HSE12s gives NiRhAl4 (space group I422) a density of states within about 0.2 eV of the Fermi energy of 0.345 states/eV per atom.
HSE06 hybrid DFT predicts that Mo3V3Ge2 (space group R32) has a density of states within about 0.2 eV of the Fermi energy of 0.303 states/eV per atom.
HSE06 hybrid DFT predicts that InZr2N MAX phase (-0.75% axial strain in the [0001] direction) has a density of states within about 0.2 eV of the Fermi energy of 0.330 states/eV per atom, an elastic strain energy of 0.411 meV atom⁻¹ and a σ (uniaxial, tension positive) of -1.310 GPa.
vdW-DF3-opt2 gives InCu2AgSe4 (space group I-42m) a density of states within about 0.2 eV of the Fermi energy of 0.670 states/eV per atom.
DFT-LDA gives Rh2Ti (space group Cmmm) a density of states within about 0.2 eV of the Fermi energy of 0.710 states/eV per atom.
r2SCAN+SOC gives AlNiAgHf (space group P63mc) (in the HfPdNiAl lattice) a density of states within about 0.2 eV of the Fermi energy of 0.557 states/eV per atom.
HSE06 hybrid DFT gives Li7P (space group Fm-3m) a density of states within about 0.2 eV of the Fermi energy of 0.332 states/eV per atom.
DFT-LDA gives BaAs3 (space group C2/m) (+1.6% (001) biaxial strain, out-of-plane dimension fixed) a density of states within about 0.2 eV of the Fermi energy of 0.119 states/eV per atom.